Computed values

Crystal; Theory; Remark; Formation energy referenced to solid Al and gas-phase CH4, NH3 and H2 [eV]
AlH2(N(CH3)3) on the Al/Co termination of CoAl(110); r2SCAN+rVV10//rev-vdW-DF2; "the same calculation in rev-vdW-DF2 missed its lab check; the slab's lower magnetic state isn't used"; -0.42